Calculated properties

HSE06 ΔSCF on r2SCAN+rVV10 geometries predicts that a surface Hf atom (bonded to 4 O and 2 F, and to Cl of the adsorbate; 1.0 Å below the adsorbate-free surface's top heavy atom) beside intact adsorbed BCl3 on monoclinic HfO2(001) after fluorination, with 7.6 F atoms/nm² in bridge sites (coverage 0.95 per nm²) (remark: its lab check passed, but had no case like this; one of several forms of this termination; the surface is metastable, as it has a lower form; partly dissociated, with a bond stretched by over 18%; less sure for a transition metal in a compound) has a Hf 4f7/2 binding energy shift relative to the substrate peak of 0.55 eV.